DFT results

LAK on r2SCAN geometries run on InGaZnO4 (amorphous, low density, 4.75 g/cm³), Zn atom (with a share of the trapped electrons; neighbours O at 1.93, 1.94 and 2.03 Å; nearest metal In at 2.64 Å; 1.99 Å from the defect) at an O vacancy holding one H (charge -1; as H on metal; the missing O was bonded to 1 In, 1 Ga and 1 Zn; nearest metals In at 2.0 Å, Zn at 2.0 Å, Ga at 2.0 Å, Ga at 3.0 Å and Zn at 3.7 Å) (remark: such values missed their lab check; a learned potential made the glass; it may ionize in a larger cell; metals trap two of the electrons, and in HSE06 such forms are almost never as stable as charge +1) finished: ⁶⁷Zn quadrupole coupling C_Q (eQV_zz/h) = -12.2 MHz, EFG asymmetry parameter η = 0.30